Calculated properties

Q: What does PET-OMat-S (machine-learned potential) give for the hafnium iron platinum silicide HfFePtSi2 (space group I-4m2)?
A: The lowest optical phonon at the zone centre (negative if imaginary) is 85.70 cm⁻¹.